{"compound": "freestanding Al2O3 thin film with (001) surfaces and 6 cation layers derived from the bulk θ structure (C2/m)", "system": "bare slab, lateral cell dimensions optimized, areas based on the original cut, indices in the 11.8 × 2.9 × 5.6 Å basis", "method": "LDA on r2SCAN+rVV10 geometries", "remark": "not checked against measurements", "energy of the crystal that it was cut from relative to the bulk α (corundum, R-3c) phase [meV per cation]": 127.8}